First-principles data

[r²SCAN ΔSCF on r²SCAN+rVV10 geometries] bare Cu(110), surface Cu atom (bonded to 7 Cu, and to C and Co of the adsorbate; 0.1 Å above the adsorbate-free surface's top heavy atom; one of 3 alike) beside the adsorbed product of the step CoCp(CO)2 → Co(C5H5)(CO)* + CO*, coverage 0.93 per nm² (remark: its lab check passed, but had no case like this; the product may have lower forms): binding energy of the Cu 2p3/2 photoemission line (zero at the Fermi level, calibrated using one measured line) = 932.67 eV, Cu 2p3/2 core-level shift with respect to the substrate line = -0.14 eV, Cu 2p3/2 core-level shift excluding final-state screening, relative to the same line of the substrate = -0.34 eV, Cu 2p3/2 core-level shift from the substrate line (final-state part only) = 0.20 eV